Calculated properties

According to r2SCAN+D3(BJ)+SOC, La₅Zn₂Sn (I4/mcm, no. 140) has a formation energy of -0.44 eV per atom. According to WC, Cd₃PbS₂Te₂ (R3m, no. 160) has a formation energy of -0.36 eV per atom. At the r2SCAN level, Ti₅MoCu₂ (I4/mmm, no. 139) shows a formation energy of -0.05 eV per atom. According to PBEsol, CrAg₃Te₄ (Imm2, no. 44) has a formation energy of 0.06 eV per atom. According to r2SCAN, Au₂In₂SnSb (R3m, no. 160) has a formation energy of -0.14 eV per atom. At the PBEsol level, CoNi₃ (Pmmn, no. 59) shows a formation energy of 0.01 eV per atom. At the PET-OMat-S (machine-learned potential) level, Ca₂HfS₂Se₂ (I4/mmm, no. 139) shows a formation energy of -1.63 eV per atom. According to revTPSS, Sr₃MoO₆ (C2/m, no. 12) (remark: doubtful: it includes the strain energy of another functional's geometry) has a formation energy of -2.61 eV per atom.